Calculated properties

Compound, Symmetry, System, Theory, Remark, Effective defect formation energy in the stoichiometric compound at low temperature [eV]
Al2Sc, Fd-3m, "added Sc atom, having taken the site of one Al, which it pushed off", RPBE + dilute-defect thermodynamics, not checked against measurements, 4.26